DFT results

[r2SCAN with HSE06 band edges] palmierite-type barium orthovanadate, native O interstitial (Oᵢ), growth conditions most conducive to defect formation: formation energy at the VBM for charge state +2 = 0.38 eV, formation energy at the VBM for charge state +1 = 0.83 eV, formation energy at the VBM for charge state 0 = 1.93 eV, formation energy at the VBM for charge state -1 = 5.12 eV, formation energy at the VBM for charge state -2 = 8.42 eV
[r2SCAN] Y2O3 in Ia-3, As migration by the interstitial mechanism, bixbyite, charge -1: 3D migration barrier = 1.16 eV
[HSE06] Al₄BaO₇ in Pnma, No. 62, (010) slab, Al-terminated, with 2 O beneath, from the bulk band edges: VBM depth below vacuum = 8.05 eV
[r2SCAN] BeCd₃S₄ in P4̄3m, No. 215, self-trapped electron polaron (remark: no self-trapped carrier was found): energy gain upon self-trapping = 0.00 eV